First-principles data

Task: estimate the GGA-PBEsol result for RuRh3 (space group P4/mmm).
Answer: E_form 0.01 eV/atom

Task: estimate the HSE result for tetragonal Ta3MoW2Al2 (space group I4mm, No. 107).
Answer: E_form -0.11 eV/atom

Task: estimate the MACE-MPA-0 (machine-learned potential) result for PdAuIn2 (space group Fm-3m).
Answer: E_form -0.27 eV/atom

Q: What does MACE-MPA-0 (machine-learned potential) give for RhPt2Cu5 (space group I4/mmm)?
A: The E_form is -0.07 eV/atom.

Task: estimate the r²SCAN+D3(BJ)-ATM result for rhombohedral Ge3C (space group R-3m, No. 166).
Answer: E_form 0.55 eV/atom

Q: What does SevenNet-l3i5 (machine-learned potential) give for orthorhombic Mg5ZnGa6 (space group Immm, No. 71)?
A: The E_form is -0.10 eV/atom.

Task: estimate the HSE result for monoclinic BaCa4Te5 (space group C2/m, No. 12).
Answer: E_form -1.86 eV/atom

Q: What does PET-OMAD-S (machine-learned potential) give for rhombohedral BaMg2Au (space group R3m, No. 160)?
A: The E_form is -0.34 eV/atom.